According to PBE, a (11-20)-oriented surface of ordered Zn0.5Hg0.5Te [R3m] (film thickness 11.3 Å) has an ionisation energy of 5.06 eV.

At the vdW-DF level, the (010) surface of SnGe2SeTe2 [P3m1] (8.5 Å film) shows an ionisation energy of 4.78 eV.

According to PBEsol, a (11-20)-oriented surface of SrAlSnH [P3m1] (film thickness 8.9 Å) has an ionisation energy of 3.90 eV.

In the lab, Nb2O5 (phase not stated) shows an ionisation energy of 7.79 eV. At the PBEsol level, a (010)-oriented surface of Nb2O5 [Pmmn] (film thickness 6.4 Å) shows an ionisation energy of 5.82 eV.

At the LDA level, the (110) surface of chalcopyrite CuAlSe2 [I-42d] (3.9 Å film) shows an ionisation energy of 6.06 eV.

In experiments on AlN (P63mc), the ionisation energy is 9.5 eV (air-exposed epitaxial film, unchanged after sputter and anneal, synchrotron ARUPS). At the LDA level, a (110)-oriented surface of rock-salt AlN (film thickness 15.7 Å) shows an ionisation energy of 4.78 eV.

According to PBE0@PBE, an ultrathin sheet of 1T-HfSe2 [P-3m1] (4-layer) has an ionisation energy of 6.24 eV.

At the LAK level, a (100) thin film of BaHCl (~9 Å thick) shows an ionisation energy of 5.11 eV.

According to rev-vdW-DF2, the (110) surface of tetragonal GeS2 [I-42d] (5.9 Å film) has an ionisation energy of 6.32 eV.

At the r2SCAN level, a (0001)-oriented surface of ordered Sn0.5Ge0.5 [R-3m] (hydrogen-terminated film, 7.2 Å thick) shows an ionisation energy of 4.79 eV.

According to PBE, a (010)-oriented surface of InGa4AlN6 [Cm] (film thickness 4.9 Å) has an ionisation energy of 5.69 eV.

According to PBE, a (010)-oriented surface of ordered Sn0.5Si0.5O2 [Cmmm] (film thickness 12.9 Å) has an ionisation energy of 7.27 eV.